Within DFT-r2SCAN, the (10-10) surface of Ti5In (space group P-62m) (17.5 Å film) is found to have a workfunction of 3.07 eV. Within DFT (LDA), the AlCoRh₂ (110) surface (space group Fm-3m) (slab thickness = 8.3 Å) (remark: doubtful) is found to have a spin polarisation of the electronic states near the Fermi level of -65.67 %. the CrCsSe₂ (11-20) surface (space group R-3m) (slab thickness = 3.9 Å) was studied in MACE-MPA-0 (machine-learned potential), where its surface energy per unit area equals 0.11 J/m². the rutile hafnium dioxide (001) surface (space group P4₂/mnm) (slab thickness = 9.6 Å) was studied in HSE06@PBE, where its conduction band minimum below the vacuum level equals 1.69 eV. In the lab, HfO2 (phase not stated) shows an electron affinity of 2.7 eV. Within HSE06+D3, a two-dimensional structure of Sn₂MgO₃ (space group Pmm2) (2-layer slab) (remark: doubtful) is found to have a VBM depth below vacuum of 3.63 eV. Within HSE12s, the PtRh₈ (110) surface (space group I4/mmm) (slab thickness = 11.4 Å) is found to have an electronic density of states near the Fermi level (within about 0.2 eV) of 0.929 states/eV per atom. Within DFT-PBEsol, neutral molybdenum on the tantalum site in Mo₂W₃Ta₂ (space group C2/m) (simulation box of 28 atoms) is found to have an electronic density of states near the Fermi level (within about 0.4 eV) of 0.481 states/eV per atom. A two-dimensional structure of RuCuBr₆ (space group C2/m) (1L nanosheet) was studied in HSE06+D3(BJ), where its net magnetic moment μ equals 0.38 μ_B/atom. Sr₂Sb₂Te (space group I4/mmm) was studied in r2SCAN+SOC (remark: doubtful), where its electronic density of states near the Fermi level (within about 0.2 eV) equals 0.107 states/eV per atom. A neutral missing hafnium atom (site 3 of 3) in Ga₂Hf₅N₃ (space group R-3m) (40-atom supercell, elemental reference states) was studied in MACE-MPA-0 (machine-learned potential), where its ΔEf equals 2.35 eV. Within DFT-PBEsol, CoRh₂W (space group Ama2) is found to have a longitudinal sound speed in the polycrystalline material of 5.935 km/s, a S-wave velocity of the polycrystalline material of 3.233 km/s and a Debye temperature from elastic wave velocities of 455.7 K. Within DFT-HSE06, substitutional boron on the aluminum site (site 1 of 3) in Al₃Ga₂In₃As₈ (space group Cm) (1 of 9 replaced) (remark: doubtful: it includes the strain energy of another functional's geometry) is found to have a substitutional energy of 2.11 eV.